Simulation summary

formula; symmetry; theory; spectral extent of optical hyperbolicity [eV]; interband ε2 averaged over 800–2500 nm
V-W-Ru compound V2WRu; P4/mmm; r2SCAN; 0.00; 68
Y3Cu2Ga; P4/mmm; r2SCAN; 0.00; 32
SrPtGa3; Cmcm; r2SCAN; 0.00; 41
La3Pt2AgIn3; P-62m; r2SCAN; 0.00; 33
Y8Si3PTe4; R-3m; r2SCAN+rVV10; 0.00; 5.8
BaPt2SnBi; P21/m; r2SCAN+rVV10; 0.00; 36
Ru-Rh-Pt compound Ru4Rh4Pt; I4/mmm; r2SCAN; 0.00; 130
Ag-Sn compound AgSn; Cmcm; r2SCAN; 0.00; 49
Y-Au-Ga compound Y2Au6Ga; P-3m1; r2SCAN; 0.00; 54
Sc-Cu-Al compound ScCu6Al6; Immm; r2SCAN; 0.00; 36
La-Pd-Zn compound La2PdZn3; Fmmm; r2SCAN; 0.00; 46
Ta2WCu; P4/mmm; r2SCAN; 0.00; 33
CaMgZn11; C2/m; r2SCAN; 0.00; 63
vanadium nickel silicide (V2NiSi); P4/mmm; r2SCAN; 0.00; 38
DyAl; Pbcm; r2SCAN; 0.00; 42
YMgZn3; Cmcm; r2SCAN; 0.00; 51
Pt2InGa; P21/m; r2SCAN; 0.00; 19
MgPdZn3; P21/m; r2SCAN; 0.00; 65
Sr-Ni-Ga compound Sr2NiGa3; Pmm2; r2SCAN; 0.53; 27
Ba-Ca-Zn compound Ba3CaZn4; P4/mmm; r2SCAN; 0.00; 28
Nb3Mo5; Imm2; r2SCAN; 0.00; 44
La-Ni-Rh-Ga compound La2Ni3RhGa4; P-4m2; r2SCAN; 0.00; 44
shandite-type Rh3S2Tl2; -; r2SCAN; 0.00; 26
Y-Rh-Ga compound YRh2Ga2; P4/nmm; r2SCAN; 0.00; 40